InAl4P3As2 (R3m) | LDA | calculated band gap: 1.10 eV
tetragonal Al2 Cu1 Ni1 Pt2 Ti2 (P$\bar{4}$m2), -3% uniaxial strain along [001], other dimensions held | HSEsol | calculated band gap: 0.00 eV
tetragonal Cd1 Nb1 Ni6 (P4/mmm) | r2SCAN | calculated band gap: 0.00 eV
triclinic Al1 Cd1 In1 Se3 Te1 (P1), +3.6% uniaxial strain along [100], other dimensions held | HSE06 | calculated band gap: 2.12 eV
rhombohedral As2 In3 (R$\bar{3}$m) | optB88-vdW | calculated band gap: 0.00 eV
hexagonal Ge1 Mo1 Ni1 (P$\bar{6}$m2) | SCAN+rVV10 | calculated band gap: 0.00 eV
Al4P3As (R3m) | rMGGAC | calculated band gap: 2.05 eV
Ge2STeSe2 (Cm) | HISS+SOC | calculated band gap: 1.28 eV